formula & symmetry & case & functional & result \\
\hline
Sc$_{3}$VRu$_{4}$ & P4/mmm, #123 & (110) surface, 8.8 Å thick film & r2SCAN+SOC & theoretical band gap 0.00 eV \\
Ga$_{3}$AlNP$_{3}$ & P3m1, #156 & neutral antisite gallium on the aluminum sublattice (Ga$_\text{Al}$), 32-site supercell, all Δμ = 0 relative to the elemental phases & DFT-PBEsol & formation energy 0.32 eV \\